First-principles data

With r²SCAN, we obtain for the (101) surface of tetragonal Na3SbS4 [P-421c] an ionization energy of 4.98 eV.

Calculations on the (0001) surface of Sc2Zr2Tl4C3 [R-3m] with r²SCAN yield a surface energy of 0.22 J/m2.

Calculations on tetragonal Ti₂BN [I4₁/amd] with r²SCAN yield a volume of 10.1 Å³/atom.

Calculations on α-vanadium(IV) oxide sulfate [P4/n] with r²SCAN yield an energy of formation of -1.91 eV/atom. In experiments on VO(SO4) (phase not stated), the formation enthalpy is -1309 kJ/mol, or -1.938 eV/atom (298 K).